| Compound | Symmetry | System | Method | Remark | Result | expt. |
|---|---|---|---|---|---|---|
| Sn2GeSiO8 | Cmmm | - | DFT-LDA | - | calculated smallest direct gap 1.513 eV | - |
| orthorhombic ZnPSe | Pmn21, no. 31 | - | vdW-DF-cx | - | formation energy -0.11 eV per atom | - |
| tetragonal BaSeO4 | I41/amd, no. 141 | - | evGW@r²SCAN | - | calculated smallest direct gap 8.050 eV | - |
| NbCo4Ag | F-43m | - | DFT (r2SCAN) | doubtful; without LO-TO splitting | highest zone-center phonon frequency 352 cm⁻¹ | - |
| Mg4HgSTe4 | R3m | - | hybrid DFT (HSE06) | - | formation energy -0.95 eV per atom | - |
| MgLaPtGe2 | I-4m2 | - | DFT (r2SCAN) | - | formation energy -0.89 eV per atom | - |
| trigonal YAgSe2 | P3m1, no. 156 | - | SCAN+rVV10 | doubtful | mean electron effective mass 0.84 electron masses | - |
| CsRb3Te2 | P-4m2 | - | SevenNet-l3i5+D3(BJ) (machine-learned potential) | - | shear modulus (Hill average) 4.68 GPa; Young's modulus (Hill average) 12.45 GPa; elastic constant C11 18.38 GPa; elastic constant C12 9.70 GPa; elastic constant C13 8.76 GPa; elastic constant C33 19.39 GPa | - |
| rhombohedral InGa6P5As2 | R3m, no. 160 | - | DFT (PBEsol) | - | formation energy -0.33 eV per atom | - |
| Mo3SiGe5 | C2 | - | MACE-MPA-0 (machine-learned potential) | - | bulk modulus 186 GPa | - |
| monoclinic ordered Ge0.25Si0.75 | P2/m, no. 10 | biaxially strained by -1% in the (010) plane | optB88-vdW | - | volume 20.9 Å³ per atom | - |
| rhombohedral Ag2SnGeBr6 | R3, no. 146 | - | DFT (PBEsol) | - | elastic constant C33 28.89 GPa; elastic constant C44 5.11 GPa; Poisson's ratio (Hill average) 0.406; longitudinal speed of sound in a polycrystal 2.061 km/s | - |
| orthorhombic Zr2Ti3VO2 | Imm2, no. 44 | under uniaxial strain of -3.6% in the [010] direction, other dimensions fixed | DFT (r2SCAN) | - | lowest optical phonon at the zone centre (negative if imaginary) 151.4 cm⁻¹ | - |
| orthorhombic HfTi2Rh2NiAl3 | Amm2, no. 38 | - | AM05 | - | density of states within about 0.2 eV of the Fermi level 0.477 states/eV per atom | - |
| trigonal TiV3C2 | P3m1, no. 156 | - | hybrid DFT (HSE06) | - | volume 11.0 Å³ per atom | - |
| rhombohedral BeZn3STe3 | R3m, no. 160 | - | hybrid DFT (HSE06) | - | lowest optical phonon at the zone centre (negative if imaginary) 64.91 cm⁻¹ | - |
| wurtzite AlP | - | - | hybrid DFT (HSE06) | - | calculated band gap 2.70 eV | AlP (F-43m): band gap 2.45 eV (300 K) |
| rhombohedral HfSe2 | R-3m, no. 166 | at 1 GPa | r²SCAN+D3(BJ) | - | change in volume -3.024 % | - |
| TaNbWMo | F-43m | - | RPA@r²SCAN | - | formation energy -0.11 eV per atom | - |
| trigonal Sn2ZnSSe2 | P3m1, no. 156 | - | DFT (PBEsol) | - | volume 29.5 Å³ per atom | - |
| tetragonal Na2TlNbO4 | I-42m, no. 121 | biaxially strained by -3% in the (001) plane | GAM | - | energy relative to the unstrained cell 3.581 meV/atom; mean in-plane stress, positive in tension -1.067 GPa | - |
| hexagonal HfTi2S3 | P-62c, no. 190 | - | rev-vdW-DF2 | - | density of states within about 0.4 eV of the Fermi level 0.269 states/eV per atom | - |
| InGa2AlAsSb3 | Cm | - | r²SCAN+SOC | doubtful: it includes the strain energy of another functional's geometry | formation energy -0.29 eV per atom | - |
| trigonal B2Al4Sb5As | P3m1, no. 156 | - | DFT (PBEsol) | - | shear modulus (Hill average) 35.28 GPa; Young's modulus (Hill average) 89.50 GPa; elastic constant C11 109.0 GPa; elastic constant C12 38.97 GPa; elastic constant C13 34.61 GPa; elastic constant C33 149.7 GPa | - |